Calculations on TaLiO2 (space group P63/mmc, #194) (start: r²SCAN) with G₀W₀@r2SCAN yield an Eg,dir − Eg (G0W0 on r2SCAN) of 0.00 eV.